Compound; Symmetry; System; Method; Remark; Result
Ir; Fm-3m; randomly placed Ti atoms on Ir sites, 2.9 per 100 lattice sites; PBEsol; -; "shortest distance from Ti to the nearest Ti 2.84 Å; shortest distance from Ti to the nearest Ir 2.62 Å; shortest distance from Ir to the nearest Ir 2.66 Å"
wurtzite GaN; P63mc; B on Ga's site next to Sc on Ga's site, charge +1, Cs symmetry, local vibrational mode: the 3rd highest of 8, mostly of atoms other than the defect's B; r²SCAN; -; "share of the mode's kinetic energy (on an N 1.53 Å from the defect's B, the higher in share of 2 such) 0.33; share of the mode's kinetic energy (on an N 1.53 Å from the defect's B, the lower in share of 2 such) 0.32; share of the mode's kinetic energy (on an N 1.49 Å from the defect's B) 0.27; share of the mode's kinetic energy (on the defect's B) 0.02"
O vacancy in amorphous In-Ga-Sn-Zn oxide (In:Ga:Sn:Zn = 2:1:1:2); -; mean over sites; r²SCAN; "a learned potential made the glass; not checked against measurements; the RPA puts such levels lower in energy; some of its traps are shallow in r2SCAN, and may ionise in a larger cell"; "transition level below conduction band (+2/0) -0.56 eV; transition level below conduction band (+2/0, after any downhill hop at each charge) -0.74 eV; transition level below conduction band (+2/0, with both charges kept at one site) -0.38 eV"
α-Ge; -; Ga-vacancy complex (VGe–GaGe), in its lowest form at each charge; r²SCAN; -; "lowest principal value of the elastic dipole (positive if it expands the crystal) (charge -2, Fermi level at the valence band top) -10.4 eV; middle principal value of the elastic dipole (positive if it expands the crystal) (charge -2, Fermi level at the valence band top) -7.3 eV; highest principal value of the elastic dipole (positive if it expands the crystal) (charge -2, Fermi level at the valence band top) 0.0 eV"
2H-MoS2 (P63/mmc) substitutionally doped with hafnium to 7.7×10²⁰ cm⁻³ (4.17% of the molybdenum sites); -; bulk layered crystal, periodic array of neutral dopants, at the undoped r2SCAN+rVV10 lattice, no spin-orbit coupling; LAK on r²SCAN+rVV10 geometries; "not checked against measurements; its carriers just fill a band of the ordered array, and might be free in a random alloy"; "shift of the valence band edge on doping (aligned at the host's cores) 0.125 eV; spectral weight kept by the valence band edge 87 %; share of the valence band edge on Hf 2.4 %; shift of the conduction band edge on doping (aligned at the host's cores) 0.043 eV; spectral weight kept by the conduction band edge 94 %; share of the conduction band edge on Hf 0.3 %"
Ru; P63/mmc; Al-Ti pair (Al on Ru's site and Ti on Ru's site), 96-site supercell, 2.79 Å apart, on lattice sites 2.71 Å apart, sharing 4 host neighbours; r²SCAN; this method missed its lab check on indium's pairs in Cu and Ag; binding energy (positive if they attract) -0.136 eV
dissociation of adsorbed HCHO into adsorbed HCO and H on CH2CHCH2-precovered Rh(111) (3.0 CH2CHCH2 per nm²); -; 1.01 nm² cell; harmonic transition-state theory on r²SCAN+rVV10//rev-vdW-DF2; "the same calculation in rev-vdW-DF2 missed its lab check on clean surfaces' barriers; any barrier to entering the layer is left out; the slab's lower magnetic state isn't used"; log10 of the reaction probability per collision from the gas (300 °C, if the layer doesn't block it) 0.0
orthorhombic ordered Mg0.5Zn0.5O; Pmc21, #26; Na-on-Zn substitution (NaZn), an ordered alloy; DD-RSH-CAM; "the host's gap may be too wide; this method missed its lab check"; "transition level above valence band (+1/0) 1.56 eV; transition level below conduction band (+1/0) 4.17 eV; transition level above valence band (0/-1) 2.20 eV; transition level below conduction band (0/-1) 3.53 eV"
near-interfacial V_O defect containing 2 added H atoms, a-La2O3 on a-SiO2; -; 0.5 Å into the amorphous La2O3 from interface 1; HSE06; "one site in one model; a metastable level; includes a wider rearrangement of the stack; this method missed its lab check"; transition level above valence band of amorphous La2O3 (+2/+1) 4.27 eV
amorphous hydrogenated silicon with 10 at.% hydrogen content (simulated as H12Si108); -; reaction Si-H + HCl → Si-Cl + H2 of one molecule with one Si-H bond, at one 1.5 Å bond picked for a low product, with the attacked Si bonded to 1 H and 3 Si, and the leaving H to 1 Si; rev-vdW-DF2 on r²SCAN+rVV10 geometries; "the same calculation in r2SCAN+rVV10 missed its lab check on reaction energies; a learned potential made the glass; some cells of the glass have a lower form"; reaction energy (from the free gas and the empty glass, with the by-product removed to the gas, negative if favourable) -0.94 eV
amorphous Ga-Zn oxide (Ga:Zn = 1:5); -; "O atom (neighbours Ga at 1.82 Å (which has 4 O), Zn at 1.93 Å (4 O), Zn at 1.96 Å (3 O); 2.5 Å from the defect) at an O vacancy (charge 0; the missing O was bonded to 1 Ga and 3 Zn; nearest metals Zn at 1.5 Å, Zn at 1.6 Å, Zn at 1.6 Å, Ga at 2.6 Å and Zn at 3.2 Å), 1 eV broadening, energy scale calibrated to ZnO's measured peak"; r²SCAN with a full core hole; "not checked against measurements; a learned potential made the glass"; "peak cross-section of the O K-edge absorption (1st of 4 peaks) 0.78 Mb; peak cross-section of the O K-edge absorption (2nd of 4 peaks) 0.84 Mb; peak cross-section of the O K-edge absorption (3rd of 4 peaks) 0.48 Mb; peak cross-section of the O K-edge absorption (4th of 4 peaks) 0.42 Mb"
orthorhombic NiSi; Pnma, #62; solute V atoms, rich limits set by the pure elements or spontaneous vacancies, ignoring other compounds; optB86b-vdW on r²SCAN geometries; not checked against measurements; "equilibrium activation energy of diffusion as an interstitial, from its most stable site (Ni-rich) 3.49 eV; equilibrium activation energy of diffusion as an interstitial, from its most stable site (Si-rich) 4.04 eV"
diffusion of the interstitial C along the Σ5 (310)[001] symmetric tilt grain boundary in θ-CuAl2; -; -; r²SCAN; "not checked against measurements; some host atoms leave their sites in the lowest form"; segregation energy from the same defect in bulk CuAl2 (negative if bound) -0.29 eV
gaseous SeCl(OSiMe3); -; name: chloro(trimethylsiloxo)selenium; CCSD(T)//ωB97X-D3(BJ); not checked against measurements; "vertical ionization energy 8.67 eV; adiabatic ionization energy 8.25 eV; vertical electron affinity 0.08 eV; adiabatic electron affinity 1.81 eV; anion vertical detachment energy 3.55 eV"
pristine Pt(111) surface; -; "reaction TiCl3* → TiCl2* + Cl* (further dissociation; following TiCl4 → TiCl3* + Cl*; the grafted Ti is bonded to three Pt of the surface), 1.07 nm² cell"; rev-vdW-DF2//r²SCAN+rVV10; "not checked against measurements; its electronic state is in doubt"; "reaction energy 0.42 eV; reaction energy (to the product, at the best site found) 0.36 eV"
w-Al0.67Sc0.33N(0001) capacitor (Nb(111) electrodes, shorted, V = 0); -; 8 cation planes thick, ordered alloy with zigzag chains of the rarer cation, bcc Nb strained to fit the film, abrupt single-domain model, at the interface that the polarization points toward; r²SCAN+rVV10; "not checked against measurements; the electrode is strained by up to 5.3%"; "distance from the film's outermost cations to the electrode's first plane 2.12 Å; buckling of the electrode's first plane 0.03 Å; Bader charge of the nearer half of the electrode -1.19 e/nm²; mean Bader charge of the film's outermost N -2.23 e; greatest height of the film's N beyond its outermost cations -0.06 Å"
zinc-blende GaSb; -; Sn-on-Sb substitution (SnSb), charge -1; PBEsol; the host's gap nearly or wholly closes in this functional; stretching force constant between Sn and Ga (the 4 nearest Ga) 6.3 eV/Å²
Ir(111)/Pca2_1-Hf0.5Zr0.5O2(111)/Ir(111) junction in short circuit; -; 6 cation planes thick, ordered alloy, fcc Ir strained to fit the film, abrupt single-domain model, polarization counted from cubic fluorite, with 1/2 O removed for each outermost cation at its top interface, at the bottom electrode; TASK on r²SCAN+rVV10 geometries; "the same calculation in r2SCAN+rVV10 missed its lab check; includes any change in the interface's bonding"; change in the electron barrier on polarization switching (pointing away from the electrode minus toward it) -0.21 eV
monoclinic ZrO2; -; defect pair of an O self-interstitial and a Hf-on-Zr substitution (O(i)–Hf(Zr)), charge -1, spin 1/2, about C1 symmetry, nucleus: Zr with 8 O at 2.07 to 2.36 Å, 2.21 Å from the atom with the most spin; HSE06; "this charge is never the stable one; the isotropic part is numerically unsure by about 3 MHz; the isotropic part lacks core polarization"; isotropic ⁹¹Zr hyperfine coupling a 12.6 MHz
amorphous indium gallium oxide with an atomic In:Ga ratio of 1:5; -; "Ga atom (bonded to 4 O; 3.70 Å from the defect) at an O vacancy (charge +2; the missing O was bonded to 1 In and 2 Ga; nearest metals Ga at 2.1 Å, In at 2.3 Å, Ga at 3.1 Å, Ga at 3.5 Å and In at 3.6 Å)"; LAK on r²SCAN geometries; "such values missed their lab check; a learned potential made the glass"; quadrupole coupling C_Q of ⁷¹Ga 30.8 MHz
beta-Si3N4; P63/m; interstitial Fe, in its lowest form at each charge; r²SCAN; "the supercell may bias an open shell's anisotropy; not checked against measurements"; "lowest principal value of the elastic dipole (positive if it expands the crystal) (charge +1, Fermi level at the valence band top) 2.3 eV; middle principal value of the elastic dipole (positive if it expands the crystal) (charge +1, Fermi level at the valence band top) 2.3 eV; highest principal value of the elastic dipole (positive if it expands the crystal) (charge +1, Fermi level at the valence band top) 4.1 eV"
tellurium-doped R3m InGaZnO4 with a dopant concentration of 1.4×10²¹ cm⁻³ (11.1% of the indium sites); -; crystal with Ga and Zn in separate layers, periodic array of neutral dopants, at the undoped r2SCAN lattice, site symmetry m, no spin-orbit coupling; HSE06 on r²SCAN geometries; "this method missed its lab check; another form is close in energy, and other methods may prefer it"; calculated change in the band gap on doping (between the host-like band edges) 0.135 eV
bare β-Ga2O3 (010) surface; -; "surface Ga atom (bonded to 3 O, and to F of the adsorbate; 0.1 Å below the adsorbate-free surface's top heavy atom; one of 3 alike) beside reacted NF3 (split into NO (with O from the slab, with no bond to the surface) and 3 × F (on Ga)), coverage 0.73 per nm²"; r²SCAN ΔSCF on r²SCAN+rVV10 geometries; "its lab check passed, but had no case like this; the surface is metastable, as it has a lower form; other products may be lower"; "core-level Ga 2p3/2 binding-energy shift (relative to the substrate's own line) 0.39 eV; initial-state part of the Ga 2p3/2 shift (relative to the substrate's own line) 0.19 eV; final-state (screening) part of the Ga 2p3/2 shift (relative to the substrate's own line) 0.20 eV"
bare Mo(110); -; "surface Mo atom (bonded to 10 Mo, and to Br of the adsorbate; level with the adsorbate-free surface's top heavy atom; one of 6 alike) beside intact adsorbed TiBr4, coverage 0.89 per nm²"; PBEsol ΔSCF on r²SCAN+rVV10 geometries; "its lab check passed, but had no case like this; partly dissociated, with a bond stretched by over 18%; at best metastable, as a reacted form is lower"; "core-level Mo 3d5/2 binding energy (from the Fermi level, calibrated to one measured line) 227.68 eV; core-level Mo 3d5/2 binding-energy shift (relative to the substrate's own line) -0.21 eV"
polar o-HfO2 with 12.5% of the cations replaced by Ce; -; (111) film at 0% biaxial strain, one quasi-random Hf28Ce4O64 cell, uniform polarization reversal through the tetragonal structure; HSE06 on r²SCAN+rVV10 geometries; -; calculated band gap (at the transition state) 4.05 eV
AlN(0001) surface with NH2 on 75 % of the outermost Al atoms and NH3 on the remaining 25 %; -; recoil ejection of H from the surface, kick along the outward normal to the H atom, which has 1 H-N bond to the surface and is outermost, 1.00 nm² cell at 0 K; r²SCAN+rVV10 on r²SCAN geometries; not checked against measurements; frozen-atom removal energy (to take neutral H far away with every atom frozen) 4.99 eV
gaseous TeOBr; -; name: bromooxotellurium; binary-encounter-Bethe (BEB) theory on G0W0 levels//ωB97X-D3(BJ); not checked against measurements; "total electron-impact ionization cross section at 10 eV 0.0908 Å²; total electron-impact ionization cross section at 12 eV 0.582 Å²; total electron-impact ionization cross section at 15 eV 2.20 Å²; total electron-impact ionization cross section at 20 eV 4.70 Å²; total electron-impact ionization cross section at 30 eV 7.87 Å²; total electron-impact ionization cross section at 50 eV 10.2 Å²"
atomic N adsorbed on hydroxylated α-Al2O3(1-102), with 4.1 terminal OH and 4.1 bridging OH per nm²; -; coverage 0.82 per nm²; r²SCAN+rVV10; "at best metastable, as a reacted form is lower in r2SCAN+rVV10; a bond of the surface opens"; "shortest bond from adsorbate N to surface Al 1.99 Å; shortest bond from adsorbate N to surface O 1.43 Å; shortest hydrogen bond (O-H···N, from the surface's H to the acceptor) 1.64 Å"
amorphous In-Ga-Zn oxide (In:Ga:Zn = 1:1:2); -; "O atom (neighbours Ga at 1.81 Å (which has 4 O), Ga at 1.99 Å (4 O), In at 2.13 Å (4 O); 2.36 Å from the defect) at an O vacancy with one H 2.2 Å away (charge -1; as H on metal; the missing O was bonded to 2 Ga and 1 Zn; the metals nearest to the vacant site are Ga at 1.6 Å, Zn at 1.7 Å, Ga at 2.7 Å, Zn at 3.1 Å and Zn at 3.2 Å)"; HSE06 on r²SCAN geometries; "such values missed their lab check; a learned potential made the glass; metals trap two of the electrons, and in HSE06 such forms are almost never as stable as charge +1; includes a lasting rearrangement of the glass"; "quadrupole coupling C_Q of ¹⁷O 4.96 MHz; field-gradient asymmetry η 0.40"
hydroxyl-terminated monoclinic HfO2(-111) with 2.3 terminal and 2.3 bridged OH per nm²; -; "band of the bend of OH bonded to three Hf (the higher in wavenumber of 2 such; one mode per cell) at the reacting site after the step O-H* + O-MoO2Cl* → (O)2MoO2* + HCl (earlier: MoO2Cl2 binds at O-H and loses Cl as HCl), 1.3 nm² cell"; PBEsol; "such values missed their lab check in r2SCAN+rVV10; other bonds also changed, which the equation doesn't show; the product may have lower forms"; harmonic wavenumber 882 cm-1
intermediate minimum along the reaction coordinate for Sn–O scission by HCl in the water-solvated SnO2 model cluster SnF3-OSn(OH)3; -; "3 further explicit waters, etchant at 1 mol/L, its parts already together, a path on which the metal first binds the new group; at this point: with the bond whole and a new group other than water on the metal"; B3LYP-D4/C-PCM; -; "Sn-O distance (bond to the leaving group) 2.111 Å; Sn-Cl distance (new bond) 2.395 Å; angle between the new bond and the bond to the leaving group 92 degrees"
V_O near the SiO2/Si0.75Ge0.25(001) interface, Si0.75Ge0.25 strained to Si; -; 5.7 Å into the amorphous SiO2 from interface 1, total charge +1, reaction: Si-H-Si → Si-Si + H on a nearby anion; HSE06 + transition-state theory with a kT/h prefactor; "one path at one site in one model; not checked against measurements"; "log10 of the zero-point-corrected forward rate per second (at 125 °C) -17.5; log10 of the zero-point-corrected forward rate per second (at 400 °C) -4.8"